DFT results

According to HSE06 on r²SCAN geometries, an O atom (bonded to 2 In and 2 Ga; 3.04 Å from the defect) at an O vacancy holding one H (charge +1; as H on metal; the missing O was bonded to 2 In, 1 Ga and 1 Zn; nearest metals Ga at 2.0 Å, In at 2.3 Å, Zn at 2.3 Å, In at 2.4 Å and Zn at 3.3 Å) in a-InGaZnO4 (remark: such values missed their lab check; a learned potential made the glass) has a ¹⁷O C_Q of -2.71 MHz.